| Crystal | Symmetry | Case | Method | Remark | Result |
|---|---|---|---|---|---|
| iPrOH adsorbed on bare rutile SnO2(110) | - | molecularly adsorbed at 0.78 per nm² | r²SCAN+rVV10 | - | deformation energy of the substrate 0.38 eV; ΔE_def of the adsorbate 0.32 eV; interaction energy of the strained adsorbate and surface in the distortion/interaction analysis -2.81 eV; non-local dispersion part of the adsorption energy -0.40 eV |
| the gas-phase dissociative ionization e⁻ + SbH2(OEt) → SbH(OEt)⁺ + H + 2 e⁻ | - | - | r²SCAN-D4//ωB97X-D3(BJ) | not checked against measurements | thermodynamic energy threshold E_thr at 0 K 10.32 eV |
| tetragonal (P42/nmc) ZrO2 with Si on 3.12% of the cation sites and uncompensated vacancies on 3.12% of the O sites | - | stress-free, one quasi-random Zr31SiO62 cell | r2SCAN | not checked against measurements | min(apc, bpc, cpc) 5.080 Å; middle pseudocubic lattice parameter 5.082 Å; longest pseudocubic lattice constant 5.194 Å |
| the gas-phase dissociative electron attachment e⁻ + Ir(CO)(NH3) → Ir(NH3)⁻ (as loosely held pieces) + CO | - | - | PBE0-D3(BJ)//ωB97X-D3(BJ) | not checked against measurements | thermodynamic energy threshold E_thr at 0 K 2.88 eV |
| the gas-phase ion-pair formation e⁻ + CrO2 → CrO⁺ + O⁻ + e⁻ | - | - | PBE0-D3(BJ)//ωB97X-D3(BJ) | not checked against measurements | thermodynamic energy threshold E_thr at 0 K 11.80 eV |
| formation of CN* and H* from HCN* on the Al/Ni-terminated NiAl(110) slab with Al(CH3) preadsorbed at a surface density of 7.5 nm⁻² | - | slab cell with a surface area of 0.94 nm² | rev-vdW-DF2 | this method missed its lab check on clean surfaces' barriers; the barrier may be too high, as the path starts above the reactants' lowest state; the saddle has no imaginary mode on a rigid slab; the layer rearranges into a higher form than its reference, and a lower one may exist | transition-state energy relative to the gas-phase reactant 1.52 eV; transition-state destabilization relative to the clean surface, both energies referenced to the gas (positive = less stable) 1.72 eV |
| reaction 3/4 [AlH(CH3)2]2(g) + 1/2 [RhCl3]2(g) → Rh(s) + 3/2 Al(CH3)Cl2(g) + 3/2 CH4(g) | - | - | optB88-vdW//rev-vdW-DF2 | this method missed its lab check, putting depositions too far uphill | ΔE_elec of reaction -5.41 eV; thermodynamic driving force as ΔG of reaction at 200 °C, each gas at 1 bar -6.35 eV; thermodynamic driving force as ΔG of reaction at 300 °C, each gas at 1 bar -6.56 eV; thermodynamic driving force as ΔG of reaction at 400 °C, each gas at 1 bar -6.76 eV |
| the aqueous cleavage of the Si-N bond of Si(NH2)3-NHSiH3 (a cluster model of silicon nitride) by water (helped by H2PO4⁻) | - | 3 further explicit waters, etchant at 1 mol/L, associative path | ωB97M-V/SMD//B3LYP-D4 | this method missed its lab check; the change with temperature is unreliable; another path, with a much lower barrier, may be taken instead; ωB97M-V's Si-N barriers are far below those from measured etch rates | largest free energy barrier at 80 °C measured from the reactants or any preceding minimum 46.0 kJ mol⁻¹; log10 of the Eyring rate constant per bond (s⁻¹) at 80 °C and 1 M etchant 6.1; largest free energy barrier at 160 °C measured from the reactants or any preceding minimum 61.1 kJ mol⁻¹; log10 of the Eyring rate constant per bond (s⁻¹) at 160 °C and 1 M etchant 5.6 |
| Cu80N20 in the amorphous state | - | prepared by the melt-quenching technique | PBEsol | some light atoms bonded to each other; partly a metal with trapped N2 molecules; its elements have begun to separate, so it may depend on the cell's size; not fully relaxed; a learned potential made the glass | typical spacing between each nitrogen atom and the closest other nitrogen atom 2.03 Å; typical N-to-nearest-Cu distance 1.89 Å; typical spacing between each copper atom and the closest other copper atom 2.41 Å |
| the reaction SiHBr* → SiBr* + H* on Si-terminated NbSi2(10-12) | - | - | optB88-vdW//rev-vdW-DF2 | the same calculation in rev-vdW-DF2 missed its lab check | activation energy from the adsorbed reactant 0.04 eV |
| Ga2O3 (amorphous) | - | O vacancy (charge +1; the missing O was bonded to 3 Ga; nearest metals Ga at 1.8 Å, Ga at 1.8 Å, Ga at 1.9 Å, Ga at 3.4 Å and Ga at 3.5 Å) | HSE06 | not checked against measurements; a learned potential made the glass | energy with respect to the mean of the two adjacent charge states (positive means this state is never stable) 0.46 eV |
| bare TiN(100) | - | reaction PhSH → SPh* + H* (by S-H scission, with the H going to the surface's N; PhSH = benzenethiol), 1.16 nm² cell | r²SCAN+rVV10 | - | H–N separation at the saddle point for the bond that forms 1.56 Å; S–H separation at the saddle point for the bond that breaks 1.50 Å; lower limit on the imaginary-mode wavenumber at the TS 490 cm^-1 |
| amorphous In-Ga-Zn oxide (In:Ga:Zn = 3:1:2) | - | O atom (bonded to 2 In and 1 Zn; 3.02 Å from the defect) at an O vacancy holding two H (charge 0; as two H on metals; the missing O was bonded to 2 In and 1 Ga; nearest metals Ga at 1.8 Å, In at 2.1 Å, In at 2.4 Å, Ga at 3.4 Å and Zn at 3.5 Å) | r2SCAN | such values missed their lab check; a learned potential made the glass | NQCC C_Q for ¹⁷O 5.26 MHz; quadrupolar asymmetry parameter ηQ 0.33 |
| InGaZnO4 (amorphous, low density, 5.24 g/cm³) | - | H atom (of a hydroxyl; nearest O at 0.974 and 2.39 Å; its O has Ga at 1.94 Å (which has 4 O), Zn at 2.11 Å (4 O), In at 2.24 Å (6 O)) at interstitial H (charge +1; as a hydroxyl; nearest metals Ga at 2.3 Å, Zn at 2.6 Å, In at 2.6 Å, Zn at 3.1 Å and Zn at 3.4 Å) | LAK on r²SCAN geometries | such values missed their lab check, which had only other elements; a learned potential made the glass | NQCC C_Q for ²H 0.273 MHz; quadrupolar asymmetry parameter ηQ 0.07 |
| Al | Fm-3m | free-standing 0.69 nm thick (111) film, 3 atomic layers, 300 K, current along [1-21] | r2SCAN | not checked against measurements | ballistic Landauer conductance per unit width at μ − EF = -0.2 eV 10.3 G₀/nm; ballistic Landauer conductance per unit width at μ − EF = -0.1 eV 10.5 G₀/nm; ballistic Landauer conductance per unit width at μ − EF = +0.1 eV 11.5 G₀/nm; ballistic Landauer conductance per unit width at μ − EF = +0.2 eV 12.1 G₀/nm |
| Mg-doped m-Hf0.5Zr0.5O2 (P21/c), 9.38 cat% Mg, with 4.69% compensating O vacancies | - | zero external stress, random alloy modelled by one Zr15Hf14Mg3O61 SQS | r²SCAN+rVV10 | - | mean qB(Mg) 1.77 e; mean qB(Hf) 2.71 e; mean qB(Zr) 2.68 e; mean qB(O) -1.37 e |